ZrCl4 adsorbed on bare Ru(10-10), coverage 1.09 per nm², intact by r²SCAN+rVV10 (remark: this method missed its lab check) => electronic adsorption energy ΔE_ads, exothermic negative -4.73 eV